Simulation summary

1. Ca3Ni7Si2 (space group R-3m): DFT-PBEsol formation energy -0.44 eV/atom
2. TiTa2Mo3 (space group P4/mmm): DFT-PBEsol formation energy -0.13 eV/atom
3. Y3NiAlS7 (space group P6_3): PET-OMat-S (machine-learned potential) formation energy -1.58 eV/atom
4. Ni6Co5Al (space group Immm): MACE-MPA-0 (machine-learned potential) formation energy -0.10 eV/atom
5. Rh2Pt (space group Pnma): DFT-r2SCAN formation energy -0.02 eV/atom
6. FeSnPb (space group Ima2): SevenNet-l3i5 (machine-learned potential) formation energy 0.21 eV/atom
7. Nb4W2Si3Ge (space group Amm2): DFT-PBEsol formation energy -0.49 eV/atom
8. SnGe2Te3 (space group P2_1/m): DFT-PBEsol formation energy -0.09 eV/atom
9. ordered Y3Ag2Al0.5Ga0.5 (space group I4/mmm): SCAN+rVV10 (remark: doubtful: it includes the strain energy of another functional's geometry) formation energy -0.48 eV/atom
10. Na2PtI6 (space group R-3), nanosheet, 1 layer thick: rev-vdW-DF2 formation energy -0.85 eV/atom
11. NaSO2Br (space group P21/m): DFT-r2SCAN (remark: doubtful: it relaxed to a cell whose proportions differ from the given one's by over 8%) formation energy -1.39 eV/atom
12. VOF3 (space group Cmc2_1), nanosheet, 1 layer thick: rVV10 formation energy -2.71 eV/atom